Calculations on manganese hafnium nitride (MnHfN2) [I4_1/amd] with r²SCAN+U yield a formation energy per atom of -1.30 eV atom⁻¹. Calculations on SO [P2_1] with r²SCAN+rVV10 yield an atomic volume of 19.6 Å³/atom. Calculations on titanium cobalt silver carbide (Ti5Co2AgC5) [Pmma] with DFT (PBEsol) (remark: the magnetic order is undecided) yield a largest atom-resolved magnetic moment of 1.28 μ_B, a magnetic polarization J of 0.24 T, an unsigned degree of spin polarisation at E_F of 40 % and an energy advantage of parallel spin alignment over the best alternative arrangement of -1 meV per magnetic atom. Calculations on WMnCo2 intermetallic [P3m1] with r2SCAN meta-GGA yield a theoretical VBM–CBM gap of 0.00 eV. With r²SCAN+U, we obtain for Cd5Fe18O32 [R3m] a shear modulus of 52 GPa and a Young's modulus of 141 GPa. Calculations on Na2Cu3O4 [Pnma] with r²SCANh (remark: the magnetic order is undecided) yield a largest atom-resolved magnetic moment of 0.67 μ_B, a magnetic polarization J of 0.11 T and an energy advantage of parallel spin alignment over the best alternative arrangement of 3 meV per magnetic atom. Calculations on CsAuBr3 [C2/m] with r²SCAN+rVV10 yield a shear modulus of 5 GPa and a Young's modulus of 12 GPa. Calculations on PtCu2P2 [P-1] with r²SCAN+rVV10 yield an atomic volume of 14.0 Å³/atom. Calculations on HfMoMn4Al2 intermetallic [P4/mmm] with r2SCAN meta-GGA yield a largest atom-resolved magnetic moment of 3.32 μ_B, a magnetic polarization J of 1.07 T, an unsigned degree of spin polarisation at E_F of 12 % and an energy advantage of parallel spin alignment over the best alternative arrangement of 11 meV per magnetic atom. Calculations on manganese sulfide (MnS) [P6_3/mmc] with r²SCAN+rVV10 yield a B_0 of 81 GPa. When MnS (alabandite, Fm-3m) is measured, the bulk modulus is 72 GPa (powder, isothermal, static compression). With r2SCAN meta-GGA, we obtain for rubidium sodium ruthenium oxide (RbNaRuO4) [P-6c2] a magnetic moment per atom of 0.00 μ_B/atom. Calculations on calcium silver tungsten sulfide (CaAg2WS4) [Pca2_1] with r2SCAN meta-GGA yield a formation energy per atom of -0.96 eV atom⁻¹. Calculations on the (01-12) facet of vanadium iron beryllium silicide (V2Fe4BeSi) [R-3m] (spin-unpolarized) with r2SCAN meta-GGA yield a γ_surf of 3.84 J m-2. Calculations on the (103) facet of sodium beryllium oxide (Na2BeO2) [I-42d] with r2SCAN meta-GGA yield a valence band maximum below the vacuum level of 3.39 eV. With r²SCAN+rVV10, we obtain for Fe2PdS4 [P2/c] a largest atom-resolved magnetic moment of 3.06 μ_B, a magnetic polarization J of 0.00 T, an unsigned degree of spin polarisation at E_F of 0.00 % and an energy advantage of parallel spin alignment over the best alternative arrangement of -469 meV per magnetic atom. With r2SCAN meta-GGA, we obtain for CuGaAl4O8 [F-43m] an atomic volume of 9.4 Å³/atom.